* LiNi₂P₃O₁₀ (space group P2₁/m, #11): DFT-HSE06 calculated Eg (direct) 5.68 eV
* strontium bismuth copper oxide Sr₂BiCuO₆ (space group C2/m, #12): DFT-r2SCAN C11 133 GPa, C12 63.6 GPa, C13 55.1 GPa, C22 207 GPa, C23 97.5 GPa, C33 247 GPa